| Compound | Space group | System | Theory | Calculated band-gap energy [eV] |
|---|---|---|---|---|
| rhombohedral ordered Hg<sub>0.4</sub>Zn<sub>0.6</sub>S(11-20) slab | R3m | film thickness 5.9 Å | rev-vdW-DF2 | 1.78 |